elementary step CH2CHCH* → CHCHCH* + H* at the Al/Ni-terminated (110) surface of NiAl
functional: RPBE//rev-vdW-DF2
remark: not checked against measurements
reaction energy (each species adsorbed separately): 0.17 eV

the gas-phase dissociative ionization e⁻ + AlMe3(NHMe2) → AlMe3 + HNMe2⁺ + 2 e⁻
functional: ωB97M-V//ωB97X-D3(BJ)
remark: not checked against measurements
thermochemical threshold energy at 0 K: 9.36 eV

amorphous phase of In-Ga-Zn-O with 2:1:3 cation stoichiometry, Zn atom (bonded to 4 O; 3.08 Å from the defect) at an O vacancy (charge +2; the missing O was bonded to 1 In, 1 Ga and 2 Zn; nearest metals Zn at 1.8 Å, In at 2.1 Å, Zn at 2.5 Å, Ga at 2.7 Å and Zn at 3.1 Å)
functional: DFT (r2SCAN)
remark: not checked against measurements; a learned potential made the glass; includes a lasting rearrangement of the glass; without the cell's charged background, about 0.2 eV higher per unit of positive charge; with the core hole its sign may differ
initial-state Zn 1s binding-energy shift (relative to its element's mean in the defect-free film): 0.53 eV
initial-state Zn 1s binding-energy shift (relative to the same atom without the defect): 0.33 eV

cubic IrAl (Pm-3m, no. 221), one N atom captured by the Ir monovacancy, N coordinated by 4 Al and 1 Ir
functional: RPBE on rescaled r2SCAN geometries
remark: not checked against measurements; the real crystal is probably full of vacancies, unlike this ideal one
binding energy of interstitial N to the vacancy (positive if they attract, without zero-point energy): 2.18 eV
binding energy of interstitial N to the vacancy (positive if they attract, with zero-point energy from r2SCAN): 2.19 eV

the reaction BH2Br* → BH2* + Br* on W(110)
functional: harmonic transition-state theory on rev-vdW-DF2
remark: this method missed its lab check on barriers
log10 of the forward rate constant in s⁻¹ (200 °C): 12.5
log10 of the forward rate constant in s⁻¹ (300 °C): 12.6
log10 of the forward rate constant in s⁻¹ (400 °C): 12.7
log10 of the backward rate constant in s⁻¹ (300 °C, per site at unit coverages): 3.6
log10 of the reaction probability per collision from the gas (300 °C): 0.0

gaseous Zr(OMe)4(NH3), name: amminetetramethoxozirconium
functional: binary-encounter-Bethe (BEB) theory on Hartree-Fock orbitals with an ωB97M-V threshold
remark: not checked against measurements; Hartree-Fock's electronic state may differ from DFT's
peak total electron-impact ionization cross section: 25.1 Å²
electron energy at the peak of the ionization cross section: 84 eV

low-cristobalite SiO2(101) carrying 4.9 single silanol (≡Si–OH) sites per nm², etch step (*O)3SiH + HF(g) → (*O)2SiHF + *OH (HF breaking the Si-O back bond), A_cell = 1.63 nm²
functional: rev-vdW-DF2//r2SCAN+rVV10
remark: not checked against measurements
adsorption energy before reaction (negative if bound): -0.64 eV
reaction energy (from the separated reactants to the product): 0.11 eV
reaction energy (from the separated reactants to the product, at the best site found): -0.38 eV

SiH2F2* -> SiHF2* + H* on RhSi(011) with the MnP structure, Si-terminated, in the b < a < c setting
functional: r2SCAN+rVV10//rev-vdW-DF2
remark: the same calculation in rev-vdW-DF2 missed its lab check; the barrier may be too low, as DFT didn't follow the whole path
activation barrier from the adsorbed reactant: 0.03 eV
energy of the transition state relative to the gas-phase reactant: -0.64 eV

gas-phase reaction [Pb(NEt2)2]2 → 2 Pb(NEt2)2
functional: a collision-limit estimate on PBE0-D3(BJ)
remark: not checked against measurements
log10 of an upper bound on the high-pressure rate constant in s⁻¹ (200 °C): 5.9
log10 of an upper bound on the high-pressure rate constant in s⁻¹ (300 °C): 8.5
log10 of an upper bound on the high-pressure rate constant in s⁻¹ (400 °C): 10.3

non-crystalline silicon oxycarbide containing 9 atom % C but no H (simulation cell Si42C10O64), reaction Si-O + H2O → Si-OH + H-O of one molecule with one Si-O bond, for cleavage of one 1.67 Å bond selected for a low transition-state energy, where the attacked Si has 4 O neighbors and the departing O has 2 Si neighbors, with an Si–O–Si angle of 133°
functional: r2SCAN+rVV10
remark: not checked against measurements; the glass is a bond-switching model; other bonds change too
energy of the molecule beside the bond before it reacts (relative to the free gas and the empty glass): -0.85 eV

diamond-cubic Ge (Fd-3m), Mg on Ge's site, charge -2, no free-carrier scattering, 1e20 defects/cm³
functional: HSE06 (partly with r2SCAN force constants) + T-matrix and Boltzmann transport
remark: the same calculation in r2SCAN missed its lab check on dopants that give free carriers
mean phonon-defect scattering rate from the mass change alone (0.5 THz): 0.0045 ns⁻¹
mean phonon-defect scattering rate from the mass change alone (1 THz): 0.075 ns⁻¹
mean phonon-defect scattering rate from the mass change alone (1.5 THz): 0.44 ns⁻¹
mean phonon-defect scattering rate from the mass change alone (2 THz): 2.7 ns⁻¹
mean phonon-defect scattering rate from the mass change alone (3 THz): 18 ns⁻¹
mean phonon-defect scattering rate from the mass change alone (4 THz): 27 ns⁻¹

HfO2:Sr (Pca2₁, 6.25% cation-site substitution, 3.12% of O sites vacant for charge balance), σ = 0, Hf30Sr2O62 SQS (one configuration), homogeneous P reversal through Pbcm, O anions traversing the metal planes
functional: HSE06 on r2SCAN+rVV10 geometries
remark: not checked against measurements
switching barrier: 165.3 meV per formula unit

the aqueous oxidation of the Si-Si bond of Si(OH)2F-SiH3 (a cluster model of silicon) by HO2⁻, 3 further explicit waters, etchant at 1 mol/L, multistep oxidation
functional: ωB97M-V/C-PCM//B3LYP-D4
remark: this method missed its lab check
Gibbs energy barrier at 25 °C (largest rise from the reactants or any minimum reached first): 39.9 kJ/mol
log10 of the Eyring rate per bond in s⁻¹ (25 °C, 1 mol/L of etchant): 5.8

bare monoclinic ZrO2(-111), etch step COF2(g) → COF (on 1 O and 1 Zr) + F (on 1 Zr) (COF2 breaking its C-F bond), 1.33 nm² cell
functional: rev-vdW-DF2//r2SCAN+rVV10
remark: not checked against measurements
adsorption energy before reaction (negative if bound): -0.58 eV
reaction energy (from the separated reactants to the product): -2.74 eV

Si(100)-(2×1) passivated with one H per dimer atom (two per dimer), etch step (*Si)2SiF2 + H2O(g) → (*Si)SiF2(OH) + *SiH (H2O breaking the Si-Si back bond; once the site has reacted with 1 HF), 1.18 nm² slab cell
functional: transition-state theory on r2SCAN+rVV10
remark: this method missed its lab check on barriers
log10 of the rate of crossing the barrier in s⁻¹ (from the gas at 1 Torr, per free site, 25 °C): -14.7
log10 of the rate of crossing the barrier in s⁻¹ (from the gas at 1 Torr, per free site, 250 °C): -7.6
log10 of the rate of crossing the barrier in s⁻¹ (from the gas at 1 Torr, per free site, 600 °C): -3.8
log10 of the rate constant of crossing the barrier in s⁻¹ (from the adsorbed state, 25 °C): -8.9
log10 of the rate constant of crossing the barrier in s⁻¹ (from the adsorbed state, 250 °C): -0.5

one Au atom on free-standing pristine monolayer 1H-WSe2, at 4% biaxial tension, as adsorbed
functional: r2SCAN+rVV10
remark: this method missed its lab check
distance from the sheet's mid-plane: 3.65 Å

alpha-Al2O3 (R-3c), C on Al's site next to interstitial O, charge -3, atom: C with 2 O at 1.25 to 1.28 Å and 1 Al at 1.86 Å, part of the defect
functional: PBEsol ΔSCF on r2SCAN geometries
remark: such values missed their lab check; less sure, as charge may have moved towards the hole
core-level C 1s binding-energy shift (relative to C on Al's site at charge +1): -5.86 eV

zinc telluride (ZnTe), Ge_Zn
functional: DD-RSH-CAM
remark: a charge may not be stable; a further charge may be stable
lowest stable charge: -2 e

Si0.5Ge0.5(100) with every Si–Ge dimer saturated by OH (on Si) and H (on Ge), adjacent dimers in a row oppositely oriented, C atom (in C6H18HfN3; bonded to 3 H and N; one of 6 alike) of the adsorbed product of the step O-H* + Hf(NMe2)4 → O-Hf(NMe2)3* + HNMe2, surface coverage 0.82 nm⁻²
functional: HSE06 ΔSCF on r2SCAN+rVV10 geometries
remark: its lab check passed, but had no case like this; one random arrangement of the alloy; the product may have lower forms
core-level C 1s binding energy (from the vacuum level of the adsorbate-free surface, calibrated to one measured line): 290.36 eV

hexafluoroacetylacetone (enol) adsorbed on Ir(111), with a quarter layer of O in fcc hollows (2×2), adsorbed as the whole molecule, 0.98 per square nanometre
functional: vdW-DF2
remark: not checked against measurements; a bond of the surface opens
adsorption energy (negative if bound): -0.32 eV

reaction FNO2(g) → FNO(g) + O(g)
functional: ωB97M-V//ωB97X-D3(BJ)
remark: not checked against measurements
bond dissociation energy at 0 K: 2.86 eV

gas-phase dissociation c-C4H7F⁺ → C4H6F (SMILES F[C]1CCC1) + H⁺, parent molecule: fluorocyclobutane
functional: ωB97M-V//ωB97X-D3(BJ)
remark: not checked against measurements
dissociation energy at 0 K: 7.81 eV

Al2O3/SiO2 bilayer on Si(001), interface 4, the lower (001) face of Si against SiO2
functional: TASK
remark: one small model of the interface; the same calculation in HSE06 missed its lab check
valence band offset (VBM of Si less that of amorphous SiO2): 3.42 eV
conduction band offset (CBM of amorphous SiO2 less that of Si): 4.07 eV

interstitial H near the a-Al2O3/a-InGaZnO4 interface, 2.2 Å deep in the amorphous InGaZnO4 measured from interface #2, number of bonds: 1 to O for charge +1 e, 1 to In for charge -1 e
functional: TASK
remark: one site in one model; shallow levels aren't counted
stable charge across the gap of amorphous InGaZnO4: 1 e

reactant complex (RC) for the ligand-exchange reaction AlH(CH3)2 + SiH2I2 → AlH(CH3)I + SiH2ICH3 in the gas phase, calculated as a singlet
functional: ωB97X-D3(BJ)
Al-C distance (bond that the reaction breaks): 1.96 Å
Al-C Mayer bond order (bond that the reaction breaks): 1.07
Si-I distance (bond that the reaction breaks): 2.44 Å
Si-I Mayer bond order (bond that the reaction breaks): 1.06
Al-I distance (bond that the reaction forms): 2.88 Å
Al-I Mayer bond order (bond that the reaction forms): 0.29

H adatom on the bare β-Mo2N(001) surface, coverage of 0.69 nm⁻²
functional: r2SCAN+rVV10
remark: the surface is metastable, as it has a lower form
net Bader charge on the adsorbate: -0.47 e
work function change on adsorption: 0.00 eV
magnitude of the adsorbate's Hirshfeld spin moment: 0.00 μB

anatase cell of 8 TiO2 units with dysprosium replacing 1 of the titanium atoms and 1 H in the interstices, lowest-energy config. found, stress σ = 0, s.g. P1
functional: r2SCAN+rVV10
remark: not checked against measurements
mean bond length of Ti: 1.940 Å
effective coordination number of Ti: 5.7
mean bond length of Dy: 2.216 Å
effective coordination number of Dy: 5.8
mean bond length of H: 0.973 Å
effective coordination number of H: 1

otherwise H-covered 4H-SiC(000-1), reaction SiCl2(g) → SiCl2* (addition to dangling bonds; one Si atom bonds to the bare site) at a bare C atom, H bonded to a neighbouring C, A = 0.98 nm² per cell
functional: rev-vdW-DF2//r2SCAN+rVV10
remark: not checked against measurements
reaction energy (from the separated reactants to the product): -2.31 eV

orthorhombic Ru2Si (Pnma, no. 62), V_Ru
functional: r2SCAN + transition-state theory with r2SCAN vibrations
remark: this method missed its lab check on diffusion in compounds
log10 of the defect's own diffusion coefficient in cm²/s at 300 °C (along b): -14.8

gaseous MgCp2, name: bis(cyclopentadienyl)magnesium
functional: ωB97X-D3(BJ)
zero-point energy: 4.599 eV

the gas-phase reaction CH3CH2CH2N(CH3)CH3 → HN(CH3)2 + CH3CHCH2
functional: transition-state theory on r2SCAN-D4//PBE0-D3(BJ) with Lindemann falloff
remark: the same calculation in ωB97M-V missed its lab check on main-group rates
log10 of the rate constant in s⁻¹ (300 °C, in 100 Pa of N2): -11.2

As on Se's site in free-standing monolayer 2H-WSe2
functional: hybrid DFT (HSE06)
remark: depends on the cell's size; a lower bound, as the guest's own compounds aren't counted; not checked against measurements
formation energy when neutral (W-rich, with As from solid As): 0.87 eV
formation energy when neutral (Se-rich, with As from solid As): 1.84 eV